First-principles data

RPBE run on F at the (20-21)[1-210] symmetric tilt grain boundary in hcp Ru, 1.39 solute atoms per nm² (remark: the same calculation in r2SCAN missed its lab check) finished: segregation energy from its most stable site in bulk Ru (negative if bound) (most stable site) = -1.53 eV